Calculated properties

Ba<sub>4</sub>La<sub>2</sub>Fe<sub>7</sub>O<sub>15</sub> (Cmmm, no. 65); PBE+U; formation energy per atom: -2.38 eV per atom
AlB<sub>2</sub>N<sub>3</sub> (P6<sub>3</sub>/mmc, no. 194); DFT (LDA) (remark: doubtful: it includes the strain energy of another functional's geometry); formation energy per atom: -0.66 eV per atom
Rb2AgTaS4 (Fddd); DFT-PBE; formation energy per atom: -1.07 eV per atom
ordered Hf<sub>0.5</sub>Ti<sub>0.5</sub>TaSi<sub>2</sub> (R3m, no. 160); MACE-MPA-0 (machine-learned potential); formation energy per atom: -0.30 eV per atom